Relaxed structures from a DFT study of these cases:
- an O vacancy with added H near the interface of orthorhombic Hf0.5Zr0.5O2(100) on amorphous SiO2
- an O vacancy near the interface of orthorhombic Hf0.5Zr0.5O2(100) on amorphous SiO2

They can include metastable forms and reference structures, such as a clean host or a free molecule. Learned potentials proposed many of the starting structures, and made any amorphous part.

A periodic cell (HHf25O173Si37Zr25, charge +2, net moment 1 μB), relaxed in r2SCAN:
261
Lattice="11.3069 0 0 0.0483 11.343 0 0 0 25.8547" pbc="T T T"
O 9.7 7.996 0.018
O 11.221 10.266 0.039
O 6.746 1.075 0.099
O 2.897 6.007 0.107
O 9.324 1.87 0.232
O 4.971 7.639 0.215
O 0.379 6.8 0.282
O 7.291 8.846 0.272
O 4.909 4.133 0.361
O 2.49 10.935 0.361
Zr 2.431 1.855 0.934
Zr 9.121 4.123 0.914
Hf 1.114 4.994 0.935
Hf 3.586 9.292 1.016
Zr 11.302 8.603 1.203
Zr 6.837 10.714 1.236
Hf 5.925 2.78 1.31
Zr 4.647 5.835 1.286
Hf 10.468 0.614 1.415
Hf 8.239 7.397 1.406
O 8.797 10.749 1.73
O 4.261 1.613 1.761
O 10.925 3.702 1.804
O 1.887 8.462 1.847
O 6.596 6.207 1.851
O 0.933 1.098 2.447
O 7.679 3.333 2.391
O 2.029 3.41 2.431
O 5.314 10.097 2.363
O 3.166 5.591 2.621
O 8.898 5.609 2.575
O 4.171 7.915 2.641
O 9.908 7.936 2.567
O 6.492 1.031 2.713
O 11.034 10.245 2.684
O 0.687 6.158 2.915
O 5.272 4.056 2.969
O 7.484 8.677 2.975
O 3.01 10.748 3.042
O 9.78 1.637 3.085
Zr 4.595 0.528 3.598
Zr 0.253 2.862 3.597
Zr 7.05 5.127 3.63
Zr 2.422 7.347 3.597
Zr 9.258 9.713 3.711
Hf 5.645 8.606 3.941
Hf 7.944 1.826 3.994
Hf 3.42 4.09 3.997
Hf 10.298 6.313 4.005
Hf 1.252 10.899 3.971
O 3.487 2.002 4.452
O 10.328 4.251 4.51
O 5.811 6.545 4.463
O 1.233 8.804 4.487
O 8.082 11.119 4.52
O 0.494 1.298 5.029
O 7.287 3.565 5.042
O 5.057 10.353 5.015
O 2.745 5.827 5.105
O 9.559 8.106 5.057
O 1.669 3.571 5.233
O 8.455 5.843 5.216
O 6.165 1.313 5.323
O 3.928 8.101 5.253
O 10.7 10.398 5.273
O 4.678 4.269 5.706
O 0.172 6.535 5.717
O 6.948 8.829 5.676
O 2.452 11.098 5.728
O 9.155 2.03 5.751
Zr 2.289 1.815 6.277
Zr 9.092 4.095 6.281
Zr 4.56 6.361 6.262
Zr 0.06 8.645 6.258
Zr 6.837 10.906 6.274
Hf 10.352 0.647 6.598
Hf 5.842 2.892 6.647
Hf 1.348 5.148 6.646
Hf 8.111 7.445 6.576
Hf 3.636 9.693 6.598
O 6.412 6.257 7.113
O 1.909 8.574 7.135
O 4.116 1.768 7.189
O 10.93 3.994 7.172
O 8.664 10.859 7.176
O 0.801 1.154 7.618
O 9.869 7.983 7.647
O 7.599 3.459 7.723
O 3.126 5.672 7.693
O 5.379 10.258 7.653
O 8.766 5.709 7.846
O 11.025 10.235 7.838
O 4.261 8 7.87
O 6.504 1.181 7.988
O 1.96 3.415 7.964
O 0.729 6.296 8.345
O 7.494 8.588 8.337
O 9.736 1.782 8.429
O 5.215 3.979 8.433
O 3.037 10.836 8.387
Zr 0.134 2.907 8.95
Zr 6.922 5.251 8.896
Zr 2.479 7.453 8.866
Zr 9.195 9.774 8.884
Zr 4.708 0.663 8.958
Hf 1.188 10.862 9.146
Hf 10.184 6.462 9.169
Hf 7.901 1.958 9.345
Hf 3.4 4.064 9.333
Hf 5.682 8.739 9.273
O 5.665 6.634 9.699
O 1.212 8.807 9.69
O 10.299 4.4 9.845
O 3.485 1.992 9.998
O 8.261 11.318 9.985
O 0.571 1.235 10.154
O 2.691 5.843 10.271
O 9.588 8.192 10.25
O 5.139 10.488 10.254
O 7.261 3.741 10.437
O 8.381 6.02 10.411
O 10.689 10.412 10.379
O 3.855 8.227 10.566
O 6.157 1.492 10.652
O 1.567 3.564 10.69
O 11.289 6.59 11.022
O 6.996 8.992 10.954
O 4.612 4.322 11.075
O 9.146 2.262 11.152
O 2.263 10.886 11.167
Zr 4.445 6.428 11.434
Zr 2.128 1.6 11.525
Zr 9.019 4.326 11.495
Zr 0.112 8.703 11.45
Hf 9.978 0.471 11.671
Zr 6.721 11.003 11.688
Hf 1.182 5.29 11.837
Hf 8.213 7.612 11.834
Hf 5.887 3.088 12.087
O 6.364 6.426 12.18
Hf 3.331 9.515 12.287
O 1.793 8.23 12.391
O 10.825 4.063 12.571
O 8.447 11.167 12.605
O 0.229 1.558 12.707
O 2.96 5.846 12.863
O 9.865 8.242 12.901
O 3.424 1.231 13.04
O 8.755 5.869 13.027
O 10.964 10.396 12.952
O 5.062 10.491 13.068
O 6.046 1.343 13.175
O 7.415 3.854 13.247
O 4.572 7.785 13.21
O 1.807 3.409 13.426
Si 0.197 2.946 13.507
O 7.252 8.366 13.536
O 4.545 3.601 13.638
Si 6.077 7.309 13.581
Si 4.726 0.6 13.781
O 0.717 5.995 13.781
Si 10.297 9.361 14.011
Si 7.748 5.209 14.126
O 2.651 10.007 14.143
Si 2.178 6.431 14.197
Si 3.159 3.592 14.37
O 6.459 6.096 14.643
O 0.251 8.837 14.872
O 10.876 2.83 14.964
O 9.149 9.647 15.122
O 2.88 5.118 15.161
O 2.47 7.618 15.23
Si 1.818 9.139 15.191
O 4.662 0.742 15.411
O 8.631 5.002 15.505
O 2.917 2.649 15.662
O 0.181 0.549 16.119
O 9.005 1.233 16.054
H 2.758 5.11 16.118
Si 10.503 1.817 16.169
Si 4.158 1.914 16.418
Si 9.53 5.833 16.53
O 9.417 7.399 16.516
O 5.263 3.12 16.592
Si 9.191 9.028 16.618
O 1.736 9.828 16.677
O 11.019 5.212 16.766
Si 0.458 10.683 17.196
Si 7.927 1.188 17.274
O 7.779 9.194 17.422
O 10.435 9.731 17.386
O 10.576 2.721 17.542
O 7.687 2.777 17.596
Si 6.242 3.442 17.838
O 3.709 1.466 17.911
Si 10.67 4.233 18.032
O 6.52 5.028 18.082
O 9.141 5.15 18.166
O 0.612 0.162 18.572
O 8.583 0.501 18.58
Si 7.219 8.719 18.89
Si 7.689 5.61 19.044
O 5.617 2.733 19.14
O 7.799 7.197 19.059
O 5.615 8.65 19.154
O 0.233 4.343 19.342
Si 4.32 1.792 19.398
O 1.132 6.794 19.616
O 1.097 9.434 19.862
O 7.807 9.75 19.982
Si 0.42 10.875 20.043
Si 8.671 11.122 20.03
O 4.774 0.42 20.088
Si 1 5.359 20.363
O 3.262 8.129 20.371
O 10.171 10.714 20.387
O 3.385 2.559 20.475
O 7.611 4.961 20.494
Si 1.653 8.082 20.478
Si 4.819 8.466 20.582
O 2.484 4.901 20.742
O 8.091 0.82 21.127
O 5.042 4.487 21.119
O 1.027 0.451 21.167
Si 3.565 3.904 21.4
O 5.527 7.258 21.38
O 4.988 9.72 21.577
Si 6.557 4.511 21.686
O 0.131 5.489 21.708
Si 4.772 11.303 21.656
O 0.993 7.942 21.956
O 7.031 3.046 22.11
O 3.332 0.313 22.341
Si 7.28 1.478 22.345
O 5.884 0.694 22.501
Si 1.776 0.627 22.576
Si 0.445 6.657 22.81
O 6.562 5.554 22.926
O 3.405 3.748 23.007
Si 5.612 6.88 22.959
O 1.507 2.124 23.124
O 4.16 6.657 23.616
O 8.142 1.381 23.715
O 10.416 6.825 23.683
O 1.281 10.91 23.679
O 1.669 6.279 23.768
O 6.312 8.093 23.788
Si 2.571 2.884 24.123
Si 2.885 6.953 24.621
O 3.385 1.78 24.957
O 2.728 8.484 25.108
Si 7.953 1.9 25.219
Si 5.934 8.646 25.248
Si 10.209 6.464 25.269
Si 1.17 11.096 25.265
O 1.888 3.601 25.463
O 10.705 4.819 25.502
O 7.469 3.405 25.577
O 5.249 10.08 25.57
O 0.62 1.227 25.765
O 8.654 5.911 25.806

A periodic cell (HHf25O173Si37Zr25, charge +2, net moment 1 μB), relaxed in r2SCAN:
261
Lattice="11.3069 0 0 0.0483 11.343 0 0 0 25.8547" pbc="T T T"
O 9.682 7.994 0.007
O 11.211 10.266 0.025
O 6.741 1.071 0.105
O 2.868 6.01 0.097
O 9.315 1.879 0.248
O 4.939 7.651 0.202
O 0.353 6.79 0.276
O 7.265 8.838 0.259
O 4.874 4.115 0.378
O 2.476 10.94 0.366
Zr 2.428 1.855 0.924
Zr 9.113 4.123 0.927
Hf 1.094 4.987 0.923
Hf 3.568 9.302 1.036
Zr 11.298 8.601 1.182
Zr 6.836 10.708 1.238
Hf 5.918 2.778 1.327
Zr 4.634 5.842 1.261
Hf 10.469 0.612 1.413
Hf 8.228 7.398 1.399
O 8.8 10.741 1.724
O 4.258 1.594 1.751
O 10.921 3.697 1.808
O 6.583 6.2 1.846
O 1.874 8.451 1.86
O 0.94 1.094 2.442
O 7.686 3.325 2.406
O 2.032 3.411 2.425
O 5.324 10.09 2.373
O 3.192 5.588 2.626
O 8.892 5.611 2.578
O 4.169 7.918 2.645
O 9.913 7.93 2.555
O 6.494 1.027 2.717
O 11.04 10.24 2.677
O 0.696 6.142 2.914
O 5.284 4.028 2.986
O 7.49 8.671 2.972
O 3.016 10.727 3.028
O 9.789 1.627 3.088
Zr 4.6 0.516 3.595
Zr 0.265 2.856 3.595
Zr 7.052 5.12 3.632
Zr 2.425 7.335 3.598
Zr 9.27 9.703 3.706
Hf 5.651 8.598 3.942
Hf 7.953 1.821 3.998
Hf 3.431 4.083 3.996
Hf 10.306 6.307 4
Hf 1.26 10.892 3.966
O 3.494 1.991 4.445
O 10.339 4.245 4.509
O 5.821 6.538 4.465
O 1.248 8.799 4.491
O 8.096 11.111 4.517
O 0.51 1.289 5.025
O 5.071 10.346 5.015
O 7.302 3.562 5.051
O 2.759 5.819 5.108
O 9.576 8.098 5.053
O 1.682 3.562 5.234
O 8.469 5.837 5.217
O 6.182 1.306 5.325
O 3.943 8.092 5.259
O 10.715 10.39 5.271
O 4.691 4.259 5.708
O 0.188 6.526 5.714
O 6.965 8.821 5.674
O 2.472 11.089 5.72
O 9.171 2.023 5.753
Zr 2.309 1.805 6.274
Zr 9.114 4.09 6.28
Zr 4.579 6.351 6.263
Zr 0.08 8.636 6.256
Zr 6.86 10.898 6.271
Hf 10.372 0.64 6.596
Hf 5.866 2.887 6.646
Hf 1.366 5.141 6.646
Hf 8.13 7.438 6.574
Hf 3.655 9.687 6.598
O 6.433 6.248 7.113
O 1.928 8.571 7.14
O 4.14 1.759 7.186
O 10.951 3.985 7.175
O 8.686 10.847 7.177
O 0.824 1.142 7.611
O 9.891 7.974 7.646
O 5.403 10.249 7.649
O 7.627 3.45 7.727
O 3.148 5.662 7.694
O 8.789 5.702 7.848
O 11.048 10.225 7.837
O 4.283 7.993 7.876
O 6.537 1.171 7.985
O 1.986 3.405 7.964
O 0.754 6.29 8.345
O 7.519 8.581 8.338
O 9.766 1.769 8.433
O 5.245 3.971 8.432
O 3.064 10.83 8.387
Zr 4.745 0.652 8.949
Zr 6.951 5.242 8.895
Zr 2.505 7.446 8.867
Zr 9.222 9.76 8.884
Zr 0.162 2.897 8.952
Hf 1.215 10.845 9.14
Hf 10.21 6.452 9.171
Hf 7.932 1.952 9.346
Hf 3.43 4.054 9.331
Hf 5.71 8.73 9.276
O 5.697 6.627 9.699
O 1.244 8.797 9.699
O 10.333 4.393 9.849
O 3.528 1.98 9.998
O 8.305 11.31 9.996
O 0.622 1.22 10.146
O 5.18 10.482 10.246
O 2.726 5.835 10.268
O 9.617 8.182 10.254
O 7.299 3.734 10.437
O 8.413 6.009 10.418
O 10.724 10.399 10.382
O 6.197 1.484 10.645
O 3.889 8.22 10.581
O 1.604 3.551 10.688
O 11.322 6.586 11.019
O 7.029 8.98 10.958
O 4.649 4.308 11.073
O 9.183 2.255 11.155
O 2.307 10.864 11.182
Zr 4.487 6.415 11.435
Zr 2.186 1.571 11.512
Zr 9.046 4.323 11.508
Zr 0.137 8.694 11.458
Hf 9.997 0.454 11.664
Zr 6.752 10.992 11.684
Hf 1.226 5.29 11.818
Hf 8.242 7.595 11.845
Hf 5.94 3.083 12.085
O 6.399 6.41 12.181
Hf 3.361 9.487 12.314
O 1.815 8.214 12.406
O 10.869 4.051 12.561
O 8.472 11.171 12.615
O 0.275 1.533 12.694
O 3.003 5.83 12.853
O 9.896 8.22 12.904
O 8.791 5.851 13.046
O 10.971 10.384 12.97
O 3.458 1.217 13.064
O 5.094 10.477 13.07
O 6.083 1.329 13.16
O 4.609 7.763 13.222
O 7.469 3.838 13.253
O 1.877 3.389 13.401
Si 0.279 2.937 13.451
O 7.282 8.346 13.541
O 4.611 3.587 13.637
Si 6.115 7.28 13.592
Si 4.773 0.587 13.784
O 0.763 5.95 13.771
Si 10.314 9.331 14.027
Si 7.809 5.182 14.173
Si 2.218 6.392 14.193
O 2.688 9.969 14.183
Si 3.222 3.559 14.357
O 6.497 6.069 14.649
O 11.013 2.783 14.945
O 0.278 8.812 14.878
O 2.929 5.081 15.148
O 9.169 9.629 15.135
O 2.499 7.569 15.24
Si 1.844 9.084 15.209
O 4.744 0.73 15.418
O 2.983 2.615 15.647
O 8.643 4.948 15.557
O 0.192 0.373 16.029
Si 10.574 1.651 15.969
O 8.997 1.292 16.069
H 2.919 5.107 16.113
Si 4.226 1.897 16.42
O 9.409 7.356 16.477
O 5.326 3.103 16.618
Si 9.15 8.959 16.621
Si 9.416 5.771 16.736
O 1.744 9.727 16.722
O 10.928 5.132 16.845
Si 0.442 10.556 17.204
O 7.737 9.189 17.421
O 10.391 9.676 17.409
O 10.419 2.538 17.487
Si 8.761 1.87 17.576
O 7.733 3.042 17.657
Si 0.168 3.925 17.762
O 3.756 1.444 17.904
Si 6.206 3.536 17.904
O 6.279 5.122 18.201
O 8.847 5.435 18.216
O 0.564 0.129 18.535
O 8.65 0.733 18.646
Si 7.092 8.863 18.9
Si 7.518 5.768 19.088
O 5.674 2.68 19.157
O 5.479 8.861 19.159
O 0.221 4.196 19.342
O 7.533 7.357 19.266
Si 4.34 1.784 19.401
O 1.044 6.716 19.58
O 0.931 9.357 19.792
O 7.695 9.979 19.911
Si 0.379 10.841 20.023
O 4.767 0.424 20.122
Si 8.652 11.26 20.065
Si 0.924 5.284 20.346
O 3.148 8.153 20.307
O 3.365 2.579 20.416
Si 1.544 8.026 20.421
O 10.131 10.78 20.411
O 7.509 5.028 20.516
Si 4.692 8.531 20.565
O 2.425 4.898 20.746
O 1.075 0.366 21.132
O 8.106 0.973 21.149
O 4.977 4.512 21.107
O 5.411 7.315 21.346
Si 3.516 3.905 21.38
O 4.809 9.735 21.634
Si 6.483 4.566 21.697
O 0.069 5.43 21.7
Si 4.744 11.33 21.694
O 0.908 7.896 21.908
O 6.926 3.103 22.178
O 3.338 0.451 22.378
Si 7.246 1.547 22.378
O 5.911 0.657 22.512
Si 1.757 0.634 22.568
Si 0.384 6.617 22.785
O 6.463 5.62 22.928
Si 5.523 6.948 22.927
O 3.35 3.726 22.985
O 1.425 2.123 23.106
O 4.081 6.717 23.599
O 8.133 1.432 23.727
O 10.362 6.795 23.669
O 1.286 10.905 23.67
O 1.608 6.287 23.763
O 6.239 8.154 23.757
Si 2.51 2.875 24.101
Si 2.818 6.973 24.62
O 3.33 1.77 24.931
O 2.66 8.497 25.135
Si 7.942 1.912 25.24
Si 5.899 8.664 25.239
Si 10.181 6.456 25.262
Si 1.165 11.095 25.257
O 1.855 3.601 25.448
O 10.682 4.81 25.502
O 7.447 3.411 25.609
O 5.223 10.096 25.588
O 0.607 1.224 25.76
O 8.635 5.906 25.812

A periodic cell (HHf25O173Si37Zr25, charge +1), relaxed in r2SCAN:
261
Lattice="11.3069 0 0 0.0483 11.343 0 0 0 25.8547" pbc="T T T"
O 9.682 8.013 0.029
O 11.206 10.279 0.032
O 6.733 1.087 0.136
O 2.875 6.023 0.121
O 4.944 7.655 0.211
O 9.309 1.902 0.27
O 0.349 6.802 0.303
O 7.267 8.849 0.265
O 4.865 4.122 0.393
O 2.466 10.949 0.366
Zr 2.427 1.865 0.929
Zr 9.113 4.142 0.946
Hf 1.096 4.993 0.929
Hf 3.569 9.323 1.055
Zr 11.301 8.62 1.2
Zr 4.641 5.852 1.281
Zr 6.84 10.715 1.254
Hf 10.469 0.627 1.424
Hf 5.912 2.793 1.352
Hf 8.23 7.414 1.416
O 8.802 10.756 1.73
O 4.254 1.602 1.756
O 10.923 3.708 1.812
O 6.59 6.208 1.856
O 1.877 8.462 1.868
O 0.945 1.106 2.445
O 7.691 3.337 2.424
O 2.034 3.428 2.42
O 5.324 10.1 2.382
O 3.201 5.601 2.646
O 8.897 5.625 2.585
O 9.918 7.942 2.571
O 6.489 1.039 2.731
O 4.171 7.929 2.651
O 11.042 10.255 2.683
O 0.703 6.147 2.925
O 5.288 4.041 2.997
O 7.491 8.689 2.974
O 3.018 10.733 3.023
O 9.793 1.638 3.098
Zr 4.602 0.526 3.608
Zr 0.268 2.87 3.605
Zr 7.06 5.131 3.649
Zr 2.43 7.348 3.613
Zr 9.276 9.715 3.723
Hf 7.954 1.831 4.011
Hf 3.431 4.096 4.01
Hf 10.313 6.317 4.014
Hf 5.654 8.607 3.955
Hf 1.264 10.903 3.975
O 3.494 2.003 4.443
O 10.338 4.253 4.51
O 5.824 6.547 4.468
O 1.246 8.81 4.491
O 8.096 11.12 4.518
O 0.514 1.301 5.027
O 5.072 10.355 5.02
O 7.301 3.572 5.059
O 2.76 5.831 5.12
O 9.577 8.11 5.062
O 1.684 3.574 5.229
O 8.475 5.846 5.222
O 6.183 1.315 5.326
O 3.946 8.101 5.26
O 10.721 10.402 5.271
O 4.689 4.267 5.712
O 0.191 6.536 5.72
O 6.966 8.827 5.675
O 2.479 11.098 5.715
O 9.172 2.031 5.757
Zr 2.314 1.819 6.282
Zr 9.116 4.099 6.296
Zr 4.581 6.363 6.278
Zr 0.083 8.649 6.269
Zr 6.861 10.908 6.282
Hf 10.375 0.651 6.607
Hf 8.13 7.444 6.589
Hf 3.658 9.697 6.607
Hf 5.867 2.896 6.657
Hf 1.372 5.151 6.657
O 6.436 6.247 7.112
O 1.936 8.57 7.13
O 4.146 1.754 7.181
O 10.958 3.99 7.168
O 8.691 10.848 7.169
O 0.834 1.148 7.608
O 9.9 7.973 7.649
O 7.632 3.452 7.726
O 3.154 5.672 7.703
O 5.409 10.254 7.652
O 11.05 10.235 7.831
O 2.001 3.409 7.946
O 8.788 5.708 7.852
O 4.288 7.999 7.869
O 6.542 1.176 7.975
O 7.521 8.582 8.333
O 9.775 1.767 8.431
O 5.245 3.969 8.429
O 0.76 6.282 8.353
O 3.07 10.833 8.382
Zr 6.948 5.241 8.914
Zr 2.513 7.455 8.882
Zr 9.226 9.761 8.885
Zr 4.756 0.66 8.958
Zr 0.184 2.904 8.957
Hf 1.224 10.851 9.148
Hf 10.216 6.446 9.183
Hf 7.939 1.95 9.348
Hf 3.427 4.07 9.348
Hf 5.709 8.727 9.287
O 5.697 6.629 9.696
O 1.218 8.791 9.659
O 10.308 4.377 9.827
O 3.534 1.991 9.997
O 8.288 11.3 9.973
O 0.639 1.234 10.134
O 9.614 8.179 10.245
O 5.182 10.485 10.247
O 2.731 5.853 10.275
O 7.308 3.727 10.427
O 8.416 6.003 10.422
O 10.719 10.408 10.37
O 6.192 1.481 10.626
O 1.601 3.58 10.646
O 3.895 8.234 10.566
O 11.316 6.565 11.038
O 7.029 8.965 10.956
O 4.657 4.321 11.065
O 2.273 10.853 11.148
O 9.176 2.234 11.158
Zr 0.145 8.693 11.447
Zr 2.204 1.569 11.521
Zr 9.057 4.304 11.501
Zr 4.467 6.433 11.455
Hf 10.013 0.443 11.677
Zr 6.762 10.983 11.676
Hf 8.248 7.588 11.846
Hf 1.249 5.297 11.865
Hf 5.914 3.062 12.092
O 6.398 6.41 12.178
O 1.824 8.239 12.328
Hf 3.352 9.518 12.34
O 10.89 4.024 12.531
O 8.492 11.123 12.597
O 0.281 1.504 12.662
O 3.005 5.853 12.861
O 9.908 8.203 12.897
O 3.493 1.029 12.992
O 8.79 5.832 13.037
O 11.005 10.355 12.957
O 6.111 1.286 13.134
O 5.174 10.406 13.089
O 7.446 3.828 13.239
O 4.616 7.78 13.204
O 1.951 3.301 13.269
Si 0.338 2.915 13.407
O 4.585 3.462 13.606
Si 6.11 7.288 13.584
O 7.304 8.323 13.553
Si 4.822 0.522 13.782
O 0.805 5.827 13.864
Si 10.349 9.309 14.018
Si 7.77 5.179 14.133
O 2.701 9.885 14.215
Si 3.211 3.538 14.398
Si 2.298 6.153 14.352
O 6.473 6.064 14.637
O 11.2 2.811 14.922
O 0.292 8.746 14.866
O 9.19 9.628 15.108
O 2.916 4.911 15.204
O 2.523 7.466 15.246
Si 1.868 8.959 15.223
O 4.806 0.672 15.412
O 2.929 2.394 15.521
O 8.614 4.971 15.525
O 0.4 0.289 15.952
H 11.323 4.807 16.139
Si 11.137 1.768 16.156
Si 4.18 1.833 16.378
O 9.555 1.62 16.473
O 9.425 7.364 16.478
O 5.188 3.117 16.57
Si 9.162 8.988 16.599
Si 9.288 5.8 16.723
O 1.759 9.569 16.753
O 10.787 4.973 16.941
Si 0.504 10.507 17.16
O 0.538 2.639 17.352
O 7.736 9.187 17.379
O 10.408 9.684 17.377
O 7.613 3.038 17.471
Si 8.919 2.21 17.843
Si 6.127 3.546 17.812
O 3.751 1.38 17.882
Si 10.822 3.597 18.169
O 6.228 5.138 18.155
O 8.797 5.452 18.215
O 0.594 0.08 18.5
O 8.566 0.952 18.766
Si 7.075 8.895 18.86
O 5.625 2.722 19.105
Si 7.431 5.784 19.066
O 7.49 7.374 19.224
O 5.465 8.891 19.15
Si 4.324 1.79 19.362
O 0.181 4.238 19.451
O 1.054 6.744 19.633
O 0.902 9.359 19.836
O 7.684 10.024 19.84
Si 0.353 10.849 19.995
O 4.787 0.461 20.127
Si 8.621 11.318 20.053
O 3.153 8.22 20.35
O 10.101 10.8 20.344
O 3.345 2.577 20.393
Si 0.93 5.315 20.394
O 7.474 5.052 20.492
Si 1.554 8.055 20.465
Si 4.707 8.574 20.573
O 2.426 4.907 20.78
O 1.009 0.397 21.121
O 4.973 4.493 21.116
O 8.087 0.88 21.268
O 5.408 7.34 21.349
Si 3.509 3.886 21.372
O 4.875 9.776 21.64
Si 4.684 0.026 21.693
Si 6.477 4.571 21.692
O 0.081 5.47 21.753
O 0.943 7.929 21.965
O 6.977 3.124 22.164
O 3.286 0.422 22.339
Si 7.221 1.559 22.42
Si 1.713 0.64 22.549
O 5.834 0.753 22.56
Si 0.399 6.652 22.828
O 6.461 5.632 22.918
Si 5.521 6.961 22.927
O 3.355 3.7 22.98
O 1.406 2.131 23.103
O 4.084 6.723 23.608
O 10.37 6.838 23.699
O 1.254 10.92 23.668
O 8.105 1.451 23.769
O 1.613 6.295 23.808
O 6.239 8.161 23.766
Si 2.5 2.87 24.098
Si 2.832 6.986 24.644
O 3.312 1.76 24.928
O 2.671 8.511 25.148
Si 5.899 8.673 25.249
Si 7.931 1.933 25.277
Si 10.182 6.475 25.284
Si 1.154 11.109 25.258
O 1.857 3.61 25.444
O 10.681 4.827 25.51
O 7.436 3.433 25.638
O 5.224 10.105 25.599
O 0.599 1.238 25.764
O 8.635 5.923 25.822
